formula; space group; system; functional; remark; result
YScAl₂N₄; Pmm2, no. 25; -; PBE; -; longest center-to-vertex distance in the N coordination polyhedron 2.355 Å
MgCdHgSe3; P3m1; -1.6% biaxial strain in the (11-20) plane; r2SCAN; -; computed direct band gap 0.612 eV
NiMn₂Te₄; Fd3̄m, no. 227; -; PBE; doubtful; enthalpy of formation -0.2 eV per atom
Li₂PdO₂; C2/m, no. 12; -; LDA; -; DOS near EF (about ±0.4 eV) 0.525 states/eV per atom
MoVSSe₃; P3m1, no. 156; (0001) biaxial strain, ε = +2%; PBE+D3(BJ); -; strain component in the direction normal to (0001) -1.029 %
Zr₂Nb₃C₂N₃; R3m, no. 160; pressure: 6 GPa; TPSS; -; computed bandgap energy 0.0 eV
ordered In₀.₃₇₅Ga₀.₆₂₅N; Pm, no. 6; -; LDA; -; hole effective mass mh* harmonically averaged over directions 0.286 m0
high-temperature clinoenstatite (MgSiO₃); -; (010)-plane biaxial strain: +1%, cell clamped out of plane; PET-OMat-S (machine-learned potential); -; "elastic strain energy 1.749 meV/atom; mean in-plane normal stress in the tension-positive convention 2.584 GPa"